Computed values

a mean-field microkinetic model on r²SCAN+rVV10//rev-vdW-DF2 (worse than guessing on published processes) predicts that thermal ALD of Rh on Rh(111) using sequential pulses of Rh(Me-amd)(CO)2, NH3 and H2 (doses: 10 Pa for 2 s then 100 Pa for 10 s then 100 Pa for 10 s, with 5 s purges, Me-amd: N,N'-dimethylacetamidinate) (remark: this model missed its lab check; the model has no sink for the precursor's carbon, so any that stays limits growth; the slab's lower magnetic state isn't used; no growth of Rh; that may be false, as this functional puts deposition too far uphill; not yet steady) has a net Rh GPC at 100 °C of 0.0093 atoms/nm².
HSE06 (relaxed in HSE06) predicts that oxygen vacancy (V_O) in amorphous indium gallium zinc oxide with In:Ga:Zn = 4:2:3 (model 6 (168 atoms/cell), Fermi level at EC, reservoir ½O2) (remark: a learned potential made the glass; not checked against measurements; corrected for the glass's own relaxation) has an E_f at the most stable site (q = +2) of 2.06 eV.
r²SCAN + a Boltzmann size-effect model predicts that LaOs2Si2 (I4/mmm) (single-crystalline, (100) top surface, in-plane current with I ⟂ [010], specularity parameter p = 0 at all surfaces) (remark: not checked against measurements; its bulk resistivity comes from a calculation that missed its lab check) has a resistivity at 295 K for a film thickness of 5 nm of 18.2 μΩ-cm, a resistivity at 295 K for a film thickness of 10 nm of 14.9 μΩ-cm and a resistivity at 295 K for a film thickness of 20 nm of 13.0 μΩ-cm.
r²SCAN+rVV10 predicts that the reaction [C4H12NSi]H* + Hf(NMe2)4 → [C4H12NSi]Hf(NMe2)3* + HNMe2 (Hf(NMe2)4 = tetrakis(dimethylamido)hafnium) at a full inhibitor layer of bis(dimethylamino)dimethylsilane (bound by SiMe2(NMe2)2 + 2 H* → SiC4H13N* + C2H7N; 2.0 per nm²), less one molecule per cell, on amorphous WO3 surface bearing 4.1 OH groups per square nanometer, a model of the native oxide on W metal (cell footprint 1.46 nm²) (remark: one patch of a glass that a learned potential made) has a Bader partial charge on the reacting H atom in the transition-state structure of 0.46 e and a Bader partial charge on the reacting Hf atom in the transition-state structure of 2.39 e.
a collision-limit estimate on CCSD(T)//PBE0-D3(BJ) predicts that the gas-phase reaction Pb(OMe)2 → Pb(OMe) + OMe (remark: not checked against measurements) has an upper bound on log10(k∞/s⁻¹) at 200 °C of -12.2, an upper bound on log10(k∞/s⁻¹) at 300 °C of -6.9 and an upper bound on log10(k∞/s⁻¹) at 400 °C of -3.1.
transition-state theory on optB88-vdW//r²SCAN+rVV10 predicts that the reaction N-H* + HfCp(NMe2)3 → N-Hf(C5H5)(NMe2)2* + HNMe2 (HfCp(NMe2)3 = (cyclopentadienyl)tris(dimethylamido)hafnium) at a full inhibitor layer of trichloro(propyl)silane (bound by Si(nPr)Cl3 + H* → SiC3H7Cl2* + HCl; 2.6 per nm²), less one molecule per cell, on amorphous Si3N4 with surface densities of 4.3 NH2 and 4.3 NH per nm² (10 Pa gas pressure, 1.16 nm² cell) (remark: not checked against measurements; its edge-sharing tetrahedra may be unusually reactive; one patch of a glass that a learned potential made; the slab has a lower form; with estimated vibrations) has an activation energy of the reaction from the adsorbed state, from the local Arrhenius slope at 250 °C of 1.90 eV, a log10 of the rate constant from the adsorbed state in s⁻¹ at 250 °C of -10.0, a log kb (base 10, backward reaction, s⁻¹) at 250 °C of 10.7 and a log10 of the probability of reaction per gas-surface collision at 250 °C of -20.7.
ωB97M-V/SMD//B3LYP-D4 gives the wet-etch step in which HCl in water breaks the Si-O bond of the SiO2 cluster model Si(OH)2F-OSiH3 (3 extra explicit H2O, [preassociated etchant] = 1 M, direct route, no adduct) (remark: this method missed its lab check) a free energy of activation ΔG_act (25 °C, max. rise from reactants or any prior minimum) of 84.8 kJ/mol and a log10 of the reaction rate per bond in 1/s from the Eyring equation at 25 °C with the preassociated etchant complex at 1 M of -2.1.
harmonic transition-state theory on rev-vdW-DF2 gives the dissociation of adsorbed MoO2Br2 into adsorbed MoO2Br and Br on Br-precovered Mo(110) (3.6 Br atoms per nm²) (1.12 nm² of surface per periodic cell) (remark: this method missed its lab check on clean surfaces' barriers; the layer rearranges into a higher form than its reference, and a lower one may exist; it may split as it lands; the saddle has no imaginary mode on a rigid slab; may be too fast, as any rise to the separated fragments isn't counted) a log10(kf/s⁻¹) at 200 °C of 8.9, a log10(kf/s⁻¹) at 300 °C of 9.5 and a log10(kf/s⁻¹) at 400 °C of 10.0.
r²SCAN + Boltzmann transport with a constant mean free path predicts that LuAu3Al7 (R-3c) (r2SCAN structure) (remark: this method missed its lab check; so anisotropic that a polycrystal's value can lie far from the mean) has an effective carrier density derived from the magnitude of the averaged Hall coefficient at 295 K of 0.674 ×10²² cm⁻³ and a μH/λ at 295 K (mean free path λ in nm) of 3.37 cm2/V·s.
PBE0-D3(BJ)//ωB97X-D3(BJ) predicts that the gas-phase ion-pair formation e⁻ + MoMeF3 → MoMeF2⁺ + F⁻ + e⁻ (remark: not checked against measurements) has a thermodynamic threshold energy at 0 K of 10.22 eV.
HISS predicts that Mo on In's site in bixbyite In2O3 (Ia-3) (on the In site with 6 O neighbours at a mean 2.19 Å, net spin 1 μB at charge +2 and 2 μB at charge +1, in a metastable form at charge +2) (remark: this method missed its lab check) has a trap level Et − Ev (+/2+) of 2.39 eV and a trap depth Ec − Et (+/2+) of 1.15 eV.
r²SCAN+rVV10 gives Si_W point defect in suspended monolayer 2H-WSe2 (remark: a lower bound, as the guest's own compounds aren't counted; not checked against measurements) a ΔEf, neutral charge state, W-rich, Si supplied by diamond-cubic Si of 3.48 eV and a ΔEf, neutral charge state, Se-rich, Si supplied by diamond-cubic Si of 1.86 eV.
DD-PBE0 gives Cl on O's site in amorphous Ga-Zn oxide (Ga:Zn = 1:1) (at an O site originally bonded to Ga at 1.83 Å, Ga at 1.84 Å, Zn at 1.98 Å, Fermi level at the conduction band minimum, against ½Cl2 and ½O2) (remark: a learned potential made the glass; not checked against measurements; one site in one model; the ion has left its site, so it's more like an interstitial near a neutral vacancy) a formation energy in charge state -1 of 2.37 eV.
RPBE//rev-vdW-DF2 gives the reaction CH2CHCH* + O* → CHCHCH* + OH* on the Co(0001) surface (remark: not checked against measurements) a reaction energy with each species adsorbed separately of 0.25 eV.
harmonic transition-state theory on optB88-vdW//rev-vdW-DF2 predicts that the reaction Ru(CH3)Cl(CO)3* + H* → RuCl(CO)3* + CH4* on the Ru(0001) surface (remark: the same calculation in rev-vdW-DF2 missed its lab check on barriers; a much lower path may exist) has a log10 of the forward rate constant in s⁻¹ at 200 °C, per site at unit coverages of -0.3, a log10 of the forward rate constant in s⁻¹ at 300 °C, per site at unit coverages of 2.1, a log10 of the forward rate constant in s⁻¹ at 400 °C, per site at unit coverages of 3.8 and a log10 of the backward rate constant in site⁻¹ s⁻¹ at 300 °C and unit coverages of -3.0.
PBEsol predicts that tungsten (W) (Im-3m) (shear plane (001), shear direction [100], remaining stresses zero) has a Cauchy shear stress τ under 1.4% shear deformation of 2.07 GPa, a Cauchy shear stress τ under 3.5% shear deformation of 5.26 GPa, a Cauchy shear stress τ under 7% shear deformation of 10.5 GPa, a Cauchy shear stress τ under 10.5% shear deformation of 15.8 GPa, a Cauchy shear stress τ under 14% shear deformation of 20.8 GPa and a Cauchy shear stress τ under 17.5% shear deformation of 25.0 GPa.